compound, space group, system, theory, remark, result, expt.
Sc4NiPt3Cu4Sn4, P-43m, +3% biaxial strain in the (001) plane, DFT-PBEsol, -, volume 16.5 Å^3/atom, -
UCo4B, P6/mmm, -, DFT-PBEsol, doubtful, volume 11.4 Å^3/atom, -
LiNO3, R-3c, +1% strain applied along the [1-100] axis, DFT-PBEsol, -, volume 9.5 Å^3/atom, -
CH4Sb2Te, P21212, at 0.5 GPa, r2SCAN+D4, -, calculated electronic band gap 0.40 eV, -
Sn2Cd3Se2Te3, C2/m, with the lattice vectors of Sn2Ge3Se2Te3, DFT (LDA), -, calculated electronic band gap 0.00 eV, -
CoNi2Pd, P4/mmm, +2% (001) biaxial strain, EAM (force field), -, elastic strain energy 3.344 meV per atom; average in-plane stress (tensile positive) 2.038 GPa, -
WMoCo2, P4/mmm, -, DFT (LDA), -, "near-Fermi-level density of states (DOS, window half-width ≈ 0.2 eV) 0.637 states/eV per atom; average vF 4.889 10⁵ m/s", -
Ti3MoAl2, Cmmm, -3% biaxial strain in the (100) plane, PET-MAD-S 1.6 (machine-learned potential), -, volume 15.3 Å^3/atom, -
PtMn, P4/mmm, -, DFT-HSE06, -, largest single-site spin moment (m_max) 4.259 μB, "ordered moment = 4.3 μB (for Mn, neutron diffraction)"
Pd5Cu4, I4/mmm, +1% (100) biaxial strain, r2SCAN+SOC, -, "near-Fermi-level density of states (DOS, window half-width ≈ 0.2 eV) 0.699 states/eV per atom", -
UNiCu4, F-43m, -, DFT-r2SCAN, -, D_calc 11.27 g/cm³; average nearest-neighbor distance 2.555 angstrom; lattice parameter along the a axis 6.873 angstrom; mean bond length between the Ni site and its 16 nearest neighbours 2.879 angstrom, -
As8Te3, R-3m, "(0001) biaxial strain, ε∥ = -4.5%, ε⊥ = 0", optB88-vdW, -, "near-Fermi-level density of states (DOS, window half-width ≈ 0.4 eV) 0.244 states/eV per atom", -
TaIrCuIn, F-43m, -, vdW-DF-C09, -, Poisson's ratio (Voigt–Reuss–Hill average) 0.419, -
Hf2Br5Cl, Amm2, -, rVV10, -, "near-Fermi-level density of states (DOS, window half-width ≈ 0.2 eV) 0.477 states/eV per atom; Poisson's ratio (Voigt–Reuss–Hill average) 0.254", -
La3Al2In4, C2/m, -, DFT-PBEsol, -, enthalpy of formation -0.51 eV per atom, -
CuSiS2Se, C2/m, +3.6% (001) biaxial strain, r2SCAN+rVV10, -, distance from selenium to the furthest atom in its first coordination sphere 2.445 angstrom, -